La3Pt4Ga4 [C2/m], Ni substituting for Pt (6-fold site), 1 in 12 | DFT-PBEsol | substitution energy: 1.20 eV
orthorhombic Sc<sub>3</sub>CAs [Cmcm], (100) facet, d<sub>slab</sub> = 7.1 Å | DFT (r2SCAN) | surface energy: 1.68 J/m2
orthorhombic HfCoSi [Pnma] | vdW-DF-cx | density of states within about 0.4 eV of the Fermi level: 0.681 states/eV per atom
La5NS4 [I4/mmm], (110) surface, 11.5 Å film | hybrid DFT (HSE06) | density of states within about 0.2 eV of the Fermi level: 0.366 states/eV per atom
trigonal Y<sub>3</sub>ZnGa<sub>2</sub> [P-3m1] | PET-MAD-S 1.6 (machine-learned potential) (remark: without LO-TO splitting) | highest zone-center phonon frequency: 164 cm-1
tetragonal FeRhSe<sub>2</sub> [P-4m2] | r2SCAN+D3(BJ) | volume: 19.1 Å³/atom
orthorhombic TiW<sub>2</sub>MoAl<sub>12</sub> [Pmm2], neutral Al vacancy (VAl) (site 1 of 8), cell size N<sub>atoms</sub> = 32 | DFT-PBEsol | density of states within about 0.4 eV of the Fermi level: 0.261 states/eV per atom
trigonal LaRh<sub>2</sub>O<sub>6</sub> [P-31m] | DFT-PBEsol | density of states within about 0.4 eV of the Fermi level: 0.678 states/eV per atom | spin polarisation near the Fermi level: -16.14 % | largest spin moment on one atom: 0.713 μB